Calculated properties

[r2SCAN+rVV10] orthorhombic K₂PdSe₁₀ [Pbam]: cohesive energy E_coh = 3.01 eV/atom
[RPA] MoSi2-type OsAl₂, using the r²SCAN-relaxed structure: cohesive energy E_coh = 5.63 eV/atom
[DFT (r2SCAN)] trigonal lithium hexafluorozirconate: cohesive energy E_coh = 5.26 eV/atom
[DFT (r2SCAN)] chalcopyrite magnesium silicon phosphide [I4̄2d]: cohesive energy E_coh = 3.82 eV/atom
[DFT (r2SCAN)] β-pyrochlore KOs₂O₆: cohesive energy E_coh = 5.11 eV/atom
[r2SCAN+rVV10] orthorhombic dicalcium cuprate [Immm]: cohesive energy E_coh = 5.32 eV/atom
[diffusion Monte Carlo] bixbyite indium(III) oxide [Ia3̄], using the r²SCAN-relaxed structure: cohesive energy E_coh = 4.55 eV/atom; vs experiment: cohesive energy 4.49 eV per atom
[DFT (r2SCAN)] BaSrTi2O6 [Fm-3m]: cohesive energy E_coh = 6.43 eV/atom
[DFT (r2SCAN)] orthorhombic AgTe [Pnma]: cohesive energy E_coh = 2.64 eV/atom
[DFT (r2SCAN)] rutile ferrous fluoride [P4₂/mnm]: cohesive energy E_coh = 4.51 eV/atom; vs experiment: cohesive energy 4.29 eV per atom (heats of formation)
[r2SCAN+rVV10] tetragonal Sr-122 [I4/mmm]: cohesive energy E_coh = 4.23 eV/atom
[r2SCAN+rVV10] full-Heusler Cu₂MnIn: cohesive energy E_coh = 3.66 eV/atom
[r2SCAN+rVV10] α-iron tetraphosphide: cohesive energy E_coh = 4.19 eV/atom
[DFT (r2SCAN)] half-Heusler TiCoSb [F-43m]: cohesive energy E_coh = 4.64 eV/atom
[DFT (r2SCAN)] orthorhombic rhodium germanide [Pnma]: cohesive energy E_coh = 5.21 eV/atom
[RPA] orthorhombic CaCl2 [Pnnm], on the r2SCAN+rVV10 structure: cohesive energy E_coh = 4.02 eV/atom; vs experiment: cohesive energy 1217.4 kJ/mol (298 K, enthalpy of atomisation at 298.15 K)
[r2SCAN+rVV10] L12 Mn₃Ir: cohesive energy E_coh = 4.86 eV/atom
[r2SCAN+rVV10] Mg2GeSe4 [Pnma]: cohesive energy E_coh = 3.63 eV/atom
[diffusion Monte Carlo] orthorhombic silicon disulfide [Ibam], lattice parameters and atomic positions from r2SCAN+rVV10: cohesive energy E_coh = 4.34 eV/atom; vs experiment: cohesive energy 4.21 eV per atom (heats of formation)
[r2SCAN+rVV10] hexagonal Mg₃Cd [P6₃/mmc]: cohesive energy E_coh = 1.77 eV/atom
[DFT (r2SCAN)] melilite-type Sr₂CdGe₂OS₆: cohesive energy E_coh = 4.15 eV/atom
[DFT (r2SCAN)] C15 HfZn₂ [Fd3̄m]: cohesive energy E_coh = 3.41 eV/atom
[RPA] α-pentatantalum trisilicide [I4/mcm], using the r²SCAN-relaxed structure: cohesive energy E_coh = 7.32 eV/atom
[r2SCAN+rVV10] Tl-2212 (Tl2212): cohesive energy E_coh = 4.60 eV/atom